Crystal & Space group & Case & Method & net magnetization [Bohr magnetons per atom] \\
\hline
ordered Ti$_{0.5}$Hf$_{0.5}$Zn$_2$ & F-43m & - & DFT-LDA & 0.2 \\
FeCuN & P4/nmm & at 12 GPa & r2SCAN+SOC & 1.1 \\